Calculations on a surface N atom (bonded to 2 H and Si, and to Hf of the adsorbate; donating an H bond to O; 0.5 Å below the adsorbate-free surface's top heavy atom; one of 2 alike) beside intact adsorbed HfF4 on a-Si2N2O whose surface holds 1.7 NH2, 3.4 OH and 3.4 NH per nm² (adsorbed at an areal density of 0.85/nm²) with r2SCAN+rVV10 (remark: one small patch, and a learned potential made the glass; the surface is metastable, as it has a lower form) yield a bond length d(N-H) of 1.02 Å, a bond length d(N-Si) of 1.74 Å, a surface–adsorbate N–Hf bond length of 2.41 Å and a H···O distance of the donated hydrogen bond of 2.28 Å.

With ωB97M-V/SMD//B3LYP-D4, we obtain for the Ge–O bond-breaking reaction in acid hydrolysis of SiGe oxide with H3O⁺(aq), modeled by the GeF3-OSiH3 cluster (associative alternative to the lowest reaction path identified, at 1 M etchant with 3 more explicit waters) (remark: this method missed its lab check; rough, as a constrained structure stands in for a saddle; the vibrations don't confirm a saddle) a maximum Gibbs energy rise from the reactants or any minimum to a later transition state at 25 °C of 51.1 kJ mol⁻¹.

With harmonic transition-state theory on RPBE//rev-vdW-DF2, we obtain for the reaction Co(iPr-amd)2* → Co(CH3CH(CH3)NC(CH3)NC(CH3)CH3)(iPr-amd)* + H* on Co/Si-terminated CoSi(100) precovered with 0.6 iPr-amd per nm² (1.56 nm² cell, iPr-amd: N,N'-diisopropylacetamidinate) (remark: an adsorbed state may be short-lived; DFT didn't follow the whole path; may be too fast, as any rise to the separated fragments isn't counted; may be bound too weakly, as this method favours another spin; the reactant is unbound in this method, so this means little) a log10 of the forward rate constant in s⁻¹ at 200 °C of -4.3, a log10 of the forward rate constant in s⁻¹ at 300 °C of -1.4 and a log10 of the forward rate constant in s⁻¹ at 400 °C of 0.7.

With harmonic transition-state theory on r2SCAN+rVV10//rev-vdW-DF2, we obtain for the decomposition SiHOCH(CH3)2* → CH3CH(CH3)O* + SiH* on Si/Ti-terminated C54-structured TiSi2(131) (axes a < b < c) (remark: the same calculation in rev-vdW-DF2 missed its lab check on barriers) a log10 of the forward rate constant in s⁻¹ at 200 °C of 11.4, a log10 of the forward rate constant in s⁻¹ at 300 °C of 11.6, a log10 of the forward rate constant in s⁻¹ at 400 °C of 11.8 and a log10 kb (s⁻¹ per site, unit coverages) at 300 °C of 8.6.

With r2SCAN+rVV10, we obtain for a 3-atom Mn cluster on bare WC(0001), ending in W (lowest form found, unreacted with the surface) (remark: this method missed its lab check) an energy gain per atom on clustering of isolated adatoms (positive if clustering is favourable) of 0.28 eV, a detachment energy of one atom to an isolated adatom of 0.67 eV and a binding energy per atom relative to free atoms (positive = bound) of 3.34 eV.

Calculations on interstitial H (charge -1; 1.1 Å into the amorphous Al2O3 from the interface; nearest its centre are H at 0.0 Å, Ga at 1.6 Å and Al at 2.3 Å) in a stack of a-Al2O3/(-201) β-Ga2O3 heterostructure with PBEsol on HSE06 geometries (remark: atoms' shifts narrowly missed their lab check; one small model of the interface; the glass has partly ordered) yield a change in O 1s binding energy on introducing the defect (initial-state model, single-atom value, 2nd highest among 3 kinds of site 2.6 Å from the defect centre) of -0.70 eV, an initial-state contribution to the defect-induced O 1s binding-energy shift ΔEB of an individual atom 2.6 Å from the defect center (algebraically largest of 3 distinct shifts at that distance) of -0.17 eV, a defect-induced initial-state O 1s core-level shift for one atom 2.7 Å from the defect center of -0.68 eV, a defect-induced initial-state O 1s core-level shift for one atom 3.0 Å from the defect center of -0.26 eV, a defect-induced initial-state Al 2p core-level shift for one atom 3.1 Å from the defect center of -0.26 eV and a defect-induced initial-state O 1s core-level shift for one atom 3.3 Å from the defect center of -0.33 eV.

Calculations on a defect pair of interstitial O and W substituting for Hf in monoclinic HfO2 (charge +1, spin 1/2, about C1 symmetry, nucleus: Hf with 8 O at 2.05 to 2.36 Å, 2.11 Å from the atom with the most spin) with DD-PBE0 on HSE06 geometries (remark: this charge is never the stable one; the isotropic part lacks core polarization) yield an isotropic component of the ¹⁷⁷Hf hyperfine tensor of -26.4 MHz and a ¹⁷⁷Hf anisotropic hyperfine parameter b (A∥ = a + 2b) of -0.61 MHz.

Calculations on Ce substituting for Mo in 2H-MoSe2 with r2SCAN+rVV10 yield a nearest-neighbor Ce-Se distance (charge state -1) of 2.73 Å and a cerium displacement from the lattice site in the -1 charge state of 0.01 Å.

Calculations on the reactant complex of the protolysis reaction MoOF4 + (CH3)3CNH2 → MoO((CH3)3CNH)F3 + HF in the gas phase (spin singlet) with r2SCAN-D4//ωB97X-D3(BJ) (remark: not checked against measurements) yield a ΔH_298 with respect to the isolated reactants of -101.6 kJ mol⁻¹.

With r2SCAN+rVV10, we obtain for the reaction CH3* + H* → CH4(g) (recombinative desorption) at facing atoms of two dimer rows (Si-CH3 and Ge-H) on otherwise hydrogen-covered, 2×1-reconstructed (001) surface of silicon (cell area 2.36 nm²) (remark: this method missed its lab check on barriers) a barrier height ΔE‡ of 2.67 eV and an activation barrier for the reverse reaction, starting from the adsorbed products of 0.96 eV.

With r²SCAN, we obtain for a Zn atom (bonded to 4 O; 3.83 Å from the defect) at an O vacancy (charge 0; the missing O was bonded to 1 Ga and 3 Zn; nearest metals Ga at 1.4 Å, Zn at 1.7 Å, Zn at 2.0 Å, Zn at 2.3 Å and Zn at 3.4 Å) in amorphous GaZnO_x (Ga/Zn = 1/5) (remark: not checked against measurements; a learned potential made the glass; with the core hole its sign may differ) an initial-state ΔBE(Zn 1s) vs. the Zn mean in the defect-free film of 0.14 eV and a change in the atom's initial-state Zn 1s binding energy on introducing the defect of -0.04 eV.

Calculations on a Ga vacancy near the SiO2/Al0.25Ga0.75N interface, polar faces (interface 1, metal-polar (0001) surface of Al0.25Ga0.75N adjoining SiO2: site 5.8 Å within Al0.25Ga0.75N, bonded to 4 N) with HSE (remark: one site in one model; this method missed its lab check) yield an isotropic part of the 14N hyperfine tensor at the atom with the largest spin, charge state -2 of 37.0 MHz.

Calculations on the gas-phase ion-pair formation e⁻ + Ni(OH)(hfac) → Ni(hfac)⁺ + OH⁻ + e⁻ (hfac: hexafluoroacetylacetonato) with r2SCAN-D4//ωB97X-D3(BJ) (remark: not checked against measurements) yield a minimum energy thermochemically required for the reaction at 0 K of 10.13 eV.

With HISS, we obtain for interstitial O near the interface of amorphous Al2O3 on bixbyite In2O3(001) (2.7 Å into the amorphous Al2O3 from interface 2, bonded to 1 Al + 1 In + 1 O at charge +2, bonded to 3 Al at charge -2) (remark: one site in one model; a metastable level in HSE06; not converged with the cell's size; its depth differs with its charge; the same calculation in HSE06 missed its lab check) an ε(+2/+1) above EV of bixbyite In2O3 of 1.96 eV.

With r2SCAN+rVV10, we obtain for the band of the symmetric Al-O stretch of O bonded to three Al (mixed with the motion of the slab's own bonds; one mode per cell) at the reacting site after the step MoO2Cl2 → MoOCl2* + O* on clean (111) surface of aluminum (1.1 nm² surface cell) (remark: not checked against measurements; the product may have lower forms) an infrared intensity I⊥ (per cell, field perpendicular to the surface plane) of 1.8 km/mol.

With rev-vdW-DF2, we obtain for the reaction CH2CCHC* → CHCCHC* + H* on Si-terminated HfSi(210) (axes b < c < a) (remark: this method missed its lab check) an Ea from the adsorbed reactant of 1.36 eV.

With harmonic transition-state theory on optB88-vdW//rev-vdW-DF2, we obtain for the reaction AlCl2I* → AlClI* + Cl* on Al-terminated D023-ZrAl3(110) (remark: the same calculation in rev-vdW-DF2 missed its lab check on barriers) a log10 of the forward rate constant in s⁻¹ at 200 °C of 11.8, a log10 of the forward rate constant in s⁻¹ at 300 °C of 11.9, a log10 of the forward rate constant in s⁻¹ at 400 °C of 12.1, a log10 kb (s⁻¹ per site, unit coverages) at 300 °C of 11.1 and a base-10 logarithm of the reactive sticking coefficient at 300 °C of 0.0.

Calculations on interstitial O near the interface of monoclinic HfO2(001) on amorphous SiO2 (0.1 Å into the amorphous SiO2 from interface 2, bonded to 2 Si at charge 0, bonded to 2 Si at charge -2) with HISS (remark: one site in one model; includes a wider rearrangement of the stack; the defect moves or rebonds away from this site; its depth differs with its charge; the same calculation in HSE06 missed its lab check) yield an effective electron correlation energy, U_eff, of the defect in charge state -1 of -1.91 eV.

With HSE06-D3(BJ)//r2SCAN+rVV10, we obtain for the reaction O-AlH2(NMe3)* + H2O → O-AlH(OH)(NMe3)* + H2 (co-reactant's ligand exchange; following O-H* + AlH3(NMe3) → O-AlH2(NMe3)* + H2; the grafted Al is bonded to one O of the surface) on SiO2(101) (α-cristobalite, 4.9 single silanols/nm²) (cell area 1.63 nm²) (remark: r2SCAN+rVV10 missed its lab check on barriers; a higher saddle may lie on the way) an E(TS) − E(adsorbed reactants) of 0.63 eV, a TS energy relative to isolated reactants of -0.13 eV and an activation barrier for the reverse reaction, starting from the adsorbed products of 1.35 eV.

Calculations on the reaction Rh(EtCp)* + H* → Rh* + EtCpH* on Rh(211) (EtCpH: 1-ethylcyclopentadiene) with harmonic transition-state theory on r2SCAN+rVV10//rev-vdW-DF2 (remark: the same calculation in rev-vdW-DF2 missed its lab check on barriers; an adsorbate's ring lies on the surface, and has nearly left its metal; the saddle is only one stage's, and another may be higher; DFT didn't follow the whole path; the saddle is mainly another motion than the bond's breaking; the slab's lower magnetic state isn't used) yield a log10 of the forward rate constant in s⁻¹ at 200 °C, per site at unit coverages of -1.5, a log10 of the forward rate constant in s⁻¹ at 300 °C, per site at unit coverages of 0.8 and a log10 of the forward rate constant in s⁻¹ at 400 °C, per site at unit coverages of 2.5.

With ωB97M-V/SMD//B3LYP-D4 with 12 explicit outer waters, we obtain for the aqueous-phase ligand substitution [Zn(H2O)6]²⁺ + C7H3NO4²⁻ → [Zn(C7H3NO4)(H2O)3] + 3 H2O (ligand, in any protonation state: dipicolinate) (remark: this method missed its lab check; the method's mean absolute error on like measurements is 2.5 log units; a structure keeps a stray imaginary mode) a binding constant expressed as log10 K at 25 °C of 11.2 and a standard molar Gibbs energy of reaction at 25 °C of -64.1 kJ mol⁻¹.

Calculations on initially clean rutile GeO2(110) with 3.7 adsorbed HCl molecules per nm² (1.07 nm² supercell) with HSE06//r2SCAN+rVV10 (remark: sensitive to the slab's thickness) yield an E_vac(modified) − E_vac(unmodified), each relative to the potential deep in the slab of -0.27 eV.

Calculations on the surface reaction N2H4(ads) → 2 NH2(ads) on Ru(0001) with PF3 preadsorbed at a coverage of 2.9 nm⁻² (supercell area of 1.02 nm²) with r2SCAN+rVV10//rev-vdW-DF2 (remark: not checked against measurements) yield a ΔE of reaction with adsorbates at infinite separation of -1.62 eV.

With rev-vdW-DF2 on r2SCAN+rVV10 geometries, we obtain for Ga adatom on free-standing graphene with a F-passivated six-atom pore (one ring missing), one F on each of the 6 rim atoms (remark: not checked against measurements; a trap on the path costs more to leave) a through-plane migration barrier across the sheet from the landing site of 0.42 eV.

Calculations on the reactant complex of the gas-phase abstraction Sb(N(CH3)2)3 + H → Sb(CH3NCH2)(N(CH3)2)2 + H2 (doublet) with r2SCAN-D4//ωB97X-D3(BJ) (remark: not checked against measurements) yield a ΔH_298 with respect to the isolated reactants of -59.4 kJ mol⁻¹.

With PBEsol on HSE06 geometries, we obtain for a defect pair of Ga substituting for Zr and Cl substituting for O in monoclinic ZrO2 (charge -1, spin 1/2, on the O site with 3 Zr at a mean 2.09 Å, about C1 symmetry, nucleus: Ga with 5 O at 1.90 to 2.11 Å and 1 Cl at 2.34 Å, part of the defect, 4.63 Å from the atom with the most spin) (remark: this charge is never the stable one; the sign means little, as η is near 1) a ⁶⁹Ga nuclear quadrupole coupling eQV_zz/h of -14.1 MHz.

Calculations on a defect pair of a Si-on-C antisite and S substituting for C in 4H-SiC (4H polytype, charge 0, C1 symmetry, local vibrational mode: the 2nd highest of 3, in a phonon gap) with r²SCAN (remark: its lab check passed, but had no case like this) yield a harmonic frequency of 676 cm^-1 and a wavenumber ν̃ in the harmonic approximation (Si-30 replacing Si-28 on the defect's Si site) of 666 cm^-1.

Calculations on aqueous-phase scission of the silicon–oxygen bond in SiF3-OSi(OH)3 (a molecular model for SiO2) by the F⁻ ion (with 2 extra explicit water molecules and 1 M etchant, via an associative route) with LC-ωPBE-D3(BJ)/SMD//B3LYP-D4 (remark: this method missed its lab check; in ωB97M-V/SMD it lies below a neighboring minimum, so is no barrier from that side) yield a relative Gibbs energy of TS4 (Si-O bond breaking, 25 °C, separated reactants set to zero) of -14.4 kJ mol⁻¹.

Calculations on a surface O atom (bonded to W of the adsorbate; accepting an H bond from O; 1.2 Å below the adsorbate-free surface's top heavy atom) beside the adsorbed product of the step O-H* + O-W(NtBu)2(NMe2)* → (O)2W(NtBu)2* + HNMe2 (earlier: W(NtBu)2(NMe2)2 binds at O-H and loses NMe2 as HNMe2) on a-InGaZnO4 with OH coverage of 6.9 nm⁻² (adsorbed at an areal density of 0.86/nm²) with PBEsol ΔSCF on r2SCAN+rVV10 geometries (remark: its lab check passed, but had no case like this; one small patch, and a learned potential made the glass; the surface is metastable, as it has a lower form; the product may have lower forms) yield an O 1s core-level binding energy (CLBE, from the surface's pre-adsorption vacuum level, aligned to one measured peak) of 534.79 eV and an O 1s CLS relative to the substrate component of 0.15 eV.

With PBEsol (partly with r2SCAN force constants) + T-matrix and Boltzmann transport, we obtain for P substituting for Zn in ZnSe (+1 charge state, excluding phonon scattering by free carriers) (remark: the same calculation in r2SCAN missed its lab check on dopants that give free carriers; the defect's scattering is probably a little low; from a small supercell, whose images affect the defect strongly) a defect concentration for a 10% reduction in lattice thermal conductivity at room temperature of 3.1e+18 cm⁻³ and a defect concentration for a 50% reduction in lattice thermal conductivity at room temperature of 8.7e+19 cm⁻³.

Calculations on a ferroelectric o-phase (Pca21) HfO2 (001) layer between two grounded Mo (110) contacts (8 cation planes thick, bcc Mo strained to fit the film, abrupt single-domain model, polarization counted from cubic fluorite, with 1/2 H added for each outermost cation at its top interface, polarized away from the top interface) with HSE06 band edges on the r2SCAN+rVV10 line-up (remark: this method missed its lab check) yield an electron SBH at the interface on the tail side of the polarization vector of 2.24 eV, a φBn at the interface where P points from the film into the electrode of 2.80 eV, a hole injection barrier at the electrode from which the polarization points away of 3.92 eV and an EF − EV at the interface that the polarisation points towards of 3.36 eV.

With HSE06 on r2SCAN geometries, we obtain for a Zn atom (bonded to 4 O; 2.51 Å from the defect) at an O vacancy (charge +2; the missing O was bonded to 4 Zn; nearest metals Zn at 1.9 Å, Zn at 2.2 Å, Zn at 2.5 Å, Zn at 2.5 Å and Zn at 3.3 Å) in amorphous InZnO_x (In/Zn = 1/5) (remark: such values missed their lab check; a learned potential made the glass) a ⁶⁷Zn C_Q of -16.9 MHz.